Calculated properties

bare Cu(111), reaction Ru(chd)(CO)3 → Ru(chd)(CO)2* + CO* (Ru(chd)(CO)3 = tricarbonyl(1,3-cyclohexadiene)ruthenium) at a full inhibitor layer of butanethiol (bound by BuSH → C4H9S* + ½ H2; 6.1 per nm²), 1.48 nm² cell, gas at 10 Pa | transition-state theory on r2SCAN+rVV10 (remark: not checked against measurements; a surface atom is drawn up, over an unknown barrier; from a constrained structure, not a true saddle; with estimated vibrations) | base-10 logarithm of the Arrhenius A factor for reaction from the adsorbed precursor state in s⁻¹ at 250 °C: 12.5 | lg(k/s⁻¹) for the reaction starting from the adsorbed state, 250 °C: -31.6
bare Ru(0001) slab, reaction Hf(NMe2)4 → Hf(NMe2)3* + NMe2* (Hf(NMe2)4 = tetrakis(dimethylamido)hafnium) at a full inhibitor layer of butyltrihydroxysilane (bound by Si(nBu)(OH)3 → SiC4H11O3* + ½ H2; 5.1 per nm²), less one molecule per cell,, 10 Pa gas pressure, 1.57 nm² cell | transition-state theory on r2SCAN+rVV10 (remark: not checked against measurements; from a constrained structure, not a true saddle; the reference layer relaxed to a lower form; with estimated vibrations) | base-10 logarithm of the Arrhenius A factor for reaction from the adsorbed precursor state in s⁻¹ at 250 °C: 8.6 | lg(k/s⁻¹) for the reaction starting from the adsorbed state, 250 °C: -24.7
bare W(110) slab, reaction [C6H12BO2]* + MoCl5 → Cl* + [C6H12BO2]MoCl4* at a full inhibitor layer of pinacolborane (bound by HBpin → BC6H12O2* + ½ H2; 2.7 per nm²), 10 Pa gas pressure, 1.48 nm² cell | transition-state theory on r2SCAN+rVV10 (remark: not checked against measurements; each molecule is taken to wait as the bound ion; from a constrained structure, not a true saddle; the adsorbed precursor is ionized, so this holds only at about one per cell; the top may be a constrained point on the way into the layer; the top may be too high; with estimated vibrations) | base-10 logarithm of the Arrhenius A factor for reaction from the adsorbed precursor state in s⁻¹ at 400 °C: 11.8 | lg(k/s⁻¹) for the reaction starting from the adsorbed state, 400 °C: -4.1
pristine (100) surface of TiN, reaction Mo(CO)6 → Mo(CO)5* + CO* at a full inhibitor layer of octylphosphonic acid (bound by OctPO3H2 → PC8H18O3* + ½ H2; 5.0 per nm²), 10 Pa gas pressure, 1.78 nm² cell | transition-state theory on r2SCAN+rVV10 (remark: not checked against measurements; a surface atom is drawn up, over an unknown barrier; from a constrained structure, not a true saddle; with estimated vibrations) | base-10 logarithm of the Arrhenius A factor for reaction from the adsorbed precursor state in s⁻¹ at 250 °C: 10.6 | lg(k/s⁻¹) for the reaction starting from the adsorbed state, 250 °C: -42.3